Calculated properties

r2SCAN+rVV10 with HSE06 band edges gives Mo on Zn's site in MgZnSe2 (P-4m2) (an ordered alloy, in the growth that favours it most, with chemical potentials relative to the elements of 0 eV for Mo and -0.53 eV for Zn) (remark: an unsure finite-size correction; not checked against measurements) a formation energy at the VBM for charge state +3 of 0.46 eV.